Computed values

* Rb5(HF2)F4·2H2O (#56): r²SCAN shifted to the HSE06 gap a-axis refractive index at 589 nm 1.43, nb(589 nm) 1.44, refractive index for 589 nm light polarised parallel to the c-axis 1.44
* Tl3OBr (#194): r²SCAN+rVV10 shifted to the HSE06 gap refractive index for 589 nm light polarised normal to the c axis 3.19, refractive index for 589 nm light polarised parallel to the c-axis 2.86